According to r²SCAN, copper dissolved at low concentration in C7Ti8 in No. 212 has a change in supercell volume due to one Cu atom of 9.2 Å³ and a solution enthalpy difference (at saturation minus from the element) of 0.00 eV.